Within r²SCAN+rVV10//rev-vdW-DF2, the reaction 1/2 [RuF5]2(g) + 5/8 Si2H6(g) → Ru(s) + 5/4 SiF4(g) + 15/8 H2(g) (remark: this method missed its lab check, putting depositions too far uphill) is found to have an electronic energy change of the reaction, ΔE of -9.96 eV, a reaction free energy at 200 °C with each gas at 1 bar of -11.05 eV, a reaction free energy at 300 °C with each gas at 1 bar of -11.26 eV and a reaction free energy at 400 °C with each gas at 1 bar of -11.47 eV.

the reaction of MoF6 gas with 3 CH3CH2OH gas to form solid molybdenum, 3 CH3CHO(g) and 6 HF(g) was studied in RPBE//rev-vdW-DF2 (remark: this method missed its lab check, putting depositions too far uphill), where its electronic energy change of the reaction, ΔE equals 3.46 eV, its reaction free energy at 200 °C with each gas at 1 bar equals -0.47 eV, its reaction free energy at 300 °C with each gas at 1 bar equals -1.20 eV and its reaction free energy at 400 °C with each gas at 1 bar equals -1.93 eV.